* bismuth scandium aluminum oxide (BiScAl2O6) in I-42m, under 8 GPa: LDA effective mass of electrons 0.28 m0
* AlB2N2P in Cm: LDA (remark: doubtful) hole effective mass (harmonic mean over directions) 0.528 m0
* indium lithium oxide (InLiO) in C2/m: PBEsol density of electronic states g(E) within roughly 0.4 eV on either side of the Fermi level 0.173 states/eV per atom
* magnesium oxide (MgO) in Fm-3m, (001) in-plane biaxial strain of +2%: PBE computed minimum vertical band gap 4.194 eV; vs measured: unstrained MgO (Fm-3m): band gap 7.8 eV (direct)
* scandium bismuth indium oxide (ScBi2InO6) in R-3: MACE-MPA-0 (machine-learned potential) lowest ω_opt(Γ) (< 0 if imaginary) 82.77 cm⁻¹
* tungsten molybdenum oxide (W3MoO12) in P4: RPBE computed minimum vertical band gap 0.820 eV
* wurtzite InAs in P63mc, (0001) biaxial strain, ε∥ = -4.5%, ε⊥ = 0: GFN1-xTB (tight binding) energy relative to the unstrained structure 46.19 meV per atom, mean biaxial stress (tension positive) -6.429 GPa
* cubic Sr2NiMoO6: r2SCAN net spin moment 0.20 μ_B/atom
* Co2NiSi6 in Immm, at 10 GPa: PBE density of electronic states g(E) within roughly 0.2 eV on either side of the Fermi level 0.205 states/eV per atom
* Y2CrMnO6 in P-6m2, -2.4% biaxial strain in the (10-10) plane: PBE c 11.38 Å, ρ_calc 5.093 g/cm3, average nearest-neighbor distance 1.985 Å, d_min(Y–first shell) 2.249 Å, maximum first-shell bond length around yttrium 2.289 Å, out-of-plane strain ε⊥ for the (10-10) orientation 2.633 %
* TaSiC2 in P63mc: RPBE density of electronic states g(E) within roughly 0.2 eV on either side of the Fermi level 0.344 states/eV per atom
* magnesium zinc oxide (MgZn3O4) in Cm: PBEsol cell parameter a 11.80 Å, lattice parameter b 3.255 Å, c 5.609 Å, ρ_calc 4.980 g/cm3, average nearest-neighbor distance 1.969 Å, lattice parameter β (conventional cell) 118.4 degrees